Simulation summary

With DFT-LDA, we obtain for O5SbTa (Pm, #6) ((100) biaxial strain, ε = +1.6%) an electron effective mass of 0.48 m_0.